K₄P₂S₈Zn (P-1, no. 2); r2SCAN+rVV10 shifted to the HSE06 gap; E_onset (direct absorption, α = 1/μm): 3.67 eV; theoretical E_onset − Eg: 0.14 eV; E_onset (direct absorption, α = 10/μm): 4.67 eV; 589 nm absorption coefficient due to k-conserving transitions: 0.00 per μm; ideal solar conversion efficiency of a 0.5 micron thick PV cell without phonon-assisted absorption: 0.6 %
orthorhombic Ni₁₀Zr₇ (Cmce, no. 64); r²SCAN; ε″ (interband, 0.5 eV): 121; ε″ (interband, 0.75 eV): 65; ε″ (interband, 1 eV): 41; ε″ (interband, 1.25 eV): 31; ε″ (interband, 1.5 eV): 26; ε″ (interband, 2 eV): 19
magnesium molybdenum oxide (MgMo₂O₅) (Cmcm, no. 63); r2SCAN+U; electron effective mass mn* (density of states): 6.5 m_0; 300 K effective density of conduction-band states NC: 4.2e+20 cm⁻³; energy distance to the next-lowest conduction band with the same spin orientation: 0.00 eV; hole effective mass: 4.8 m_0; density-of-states mass md* for holes: 7.3 m_0; effective density of states in the valence band at 300 K: 5e+20 cm⁻³
C₂₀H₁₄N₆PdS₄ (P-1, no. 2); r2SCAN+rVV10; elastic stiffness constant C11: 22.9 GPa; elastic stiffness constant C12: 7.9 GPa; elastic stiffness constant C13: 11.3 GPa; elastic stiffness constant C22: 16.0 GPa; elastic stiffness constant C23: 11.4 GPa; elastic stiffness constant C33: 41.0 GPa
cadmium technetium iodide (Cd₂TcI₈) (C2/m, no. 12); r2SCAN+rVV10; average Bader volume of Cd: 22.0 Å^3; average Bader volume of Tc: 16.1 Å^3; average Bader volume of I: 46.0 Å^3
titanium indium antimonide (Ti₈InSb₂) (C2/m, no. 12); r²SCAN; elastic stiffness constant C46: 2.5 GPa
Zr2Mo3Ir (P63/mmc); r²SCAN; R at λ = 450 nm: 59 %; R at λ = 550 nm: 57 %; R at λ = 633 nm: 60 %; R at λ = 650 nm: 61 %
strontium copper gold silicide (SrCuAuSi₂) (I-4m2, no. 119); r²SCAN; ΔHf: -0.45 eV atom⁻¹
hafnium boride (Hf₅B₆) (Cmmm, no. 65); r²SCAN; theoretical band-gap energy: 0.00 eV
Cu₃F₂O₆Se₂ (C2/m, no. 12); r2SCAN+U+rVV10; average partial charge on copper by Bader partitioning: 1.31 e; average partial charge on selenium by Bader partitioning: 2.08 e; average partial charge on oxygen by Bader partitioning: -1.10 e; average partial charge on fluorine by Bader partitioning: -0.76 e
La-Pd-Cu-Al compound LaPd₄Cu₂Al (R-3m, no. 166); r²SCAN; lanthanum electric field gradient (Vzz): -14.8 ×10²¹ V/m²; quadrupole asymmetry parameter for lanthanum: 0.00; La quadrupolar coupling magnitude: 73.5 MHz; highest nuclear quadrupole resonance frequency of lanthanum: 15.8 MHz; copper electric field gradient (Vzz): 2.32 ×10²¹ V/m²; quadrupole asymmetry parameter for copper: 0.00
barium strontium rhodium oxide (Ba₃SrRh₂O₉) (P-3m1, no. 164); r²SCAN; ρλ figure of merit along the worst transport axis: 174 ×10⁻¹⁶ Ω m²; transport spin polarization Pt: -100 %
lanthanum iridium platinum germanide (LaIrPtGe₂) (P4/nmm, no. 129), 193Ir Mössbauer spectrum; r²SCAN; δ(Ir) relative to metallic Ir: -0.58 mm/s
barium indium iridium oxide (Ba₂InIrO₆) (Fm-3m, no. 225); r²SCAN; magnetic moment on the iridium atom: 0.82 μ_B; magnetic moment on the oxygen atom: 0.13 μ_B
La2MgIn8 (P4/mmm); r²SCAN; R at λ = 450 nm: 67 %; R at λ = 550 nm: 74 %; R at λ = 633 nm: 74 %; R at λ = 650 nm: 74 %
Heusler GeNi₂Zn; r²SCAN; shortest Ni–Ge bond length: 2.48 Å; shortest Ni–Zn bond length: 2.48 Å
AgCaO₆Se₂ (C2/c, no. 15); r²SCAN; V/N: 15.2 Å³ per atom
cesium thallium gadolinium fluoride (Cs₂TlGdF₆) (Fm-3m, no. 225); r²SCAN; theoretical min. direct gap: 5.03 eV; theoretical band-gap energy (incl. SOC): 4.78 eV
lanthanum scandium telluride (LaSc₂Te₄) (Cmcm, no. 63); r2SCAN+rVV10; L*: 66; CIELAB a*: -2; b*: -4; chroma C*: 5
titanium palladium aluminum carbide (Ti₃PdAl₂C) (Fd-3m, no. 227); r²SCAN; average partial charge on titanium by Bader partitioning: 1.37 e; average partial charge on palladium by Bader partitioning: -3.43 e; average partial charge on aluminum by Bader partitioning: 0.75 e; average partial charge on carbon by Bader partitioning: -2.18 e
Cs4GaI5 (I4); r2SCAN+rVV10; shortest Ga–I bond length: 2.96 Å; shortest Cs–I bond length: 3.76 Å
B₂Li₂Se₅ (C2/c, no. 15); r²SCAN; electron effective mass mn* (density of states): 1.0 m_0; 300 K effective density of conduction-band states NC: 2.6e+19 cm⁻³; energy distance from the lowest conduction band to the next: 0.34 eV; hole effective mass: 0.99 m_0; density-of-states mass md* for holes: 1.1 m_0; effective density of states in the valence band at 300 K: 2.8e+19 cm⁻³
BBa₃O₃P (P6₃/mmc, no. 194); HSE; theoretical min. direct gap: 2.52 eV; theoretical band-gap energy (incl. SOC): 2.27 eV
La-Pd compound La₃Pd (Pnma, no. 62); r²SCAN; ε″ (interband, 3 eV): 9.0; ε″ (interband, 5 eV): 5.3
potassium silver hafnium sulfide (KAg₃HfS₄) (P-43m, no. 215); HSE; theoretical min. direct gap: 3.13 eV; theoretical band-gap energy (incl. SOC): 2.38 eV; theoretical Eg^dir (with SOC): 3.06 eV
Ce2PO2 (P-3m1); r²SCAN; R at λ = 450 nm: 34 %; R at λ = 550 nm: 37 %; R at λ = 633 nm: 35 %; R at λ = 650 nm: 37 %
Fr2RaNb2O7 (C2/m); r²SCAN; electron effective mass mn* (density of states): 2.1 m_0; 300 K effective density of conduction-band states NC: 7.6e+19 cm⁻³; energy distance from the lowest conduction band to the next: 0.05 eV; hole effective mass: 3.5 m_0; density-of-states mass md* for holes: 6.2 m_0; effective density of states in the valence band at 300 K: 3.9e+20 cm⁻³
(H3O)UO2(HSeO3)(SeO4) (P21/c); r2SCAN+rVV10 shifted to the HSE06 gap; static index of refraction (electronic only): 1.75; optical permittivity ε_opt: 3.06; refractive index at 589 nm: 1.78; Δn (long-wavelength limit): 0.076; refractive-index anisotropy at 589 nm: 0.083; νd: 38
Ti-Ir compound TiIr₂ (Cmmm, no. 65); r²SCAN; average partial charge on titanium by Bader partitioning: 1.58 e; average partial charge on iridium by Bader partitioning: -0.79 e
SrPtBr6 (C2/c); r²SCAN; r2SCAN band gap without spin-orbit coupling: 1.60 eV
lanthanum tribromide (LaBr₃) (Cmcm, no. 63); r2SCAN+rVV10 shifted to the HSE06 gap; E_onset (direct absorption, α = 1/μm): 4.27 eV; theoretical E_onset − Eg: 0.45 eV; E_onset (direct absorption, α = 10/μm): 4.64 eV; 589 nm absorption coefficient due to k-conserving transitions: 0.00 per μm; ideal solar conversion efficiency of a 0.5 micron thick PV cell without phonon-assisted absorption: 0.0 %
Sc-Ru-Rh-Al compound Sc₃RuRh₂Al₃ (P-62m, no. 189); r²SCAN; number of electrons in occupied 3d states per Sc atom: 1.8; mean energy of the filled scandium 3d states measured from the Fermi level: -2.19 eV; number of electrons in occupied 4d states per Ru atom: 7.7; mean energy of the filled ruthenium 4d states measured from the Fermi level: -2.44 eV; number of electrons in occupied 4d states per Rh atom: 8.4; mean energy of the filled rhodium 4d states measured from the Fermi level: -2.68 eV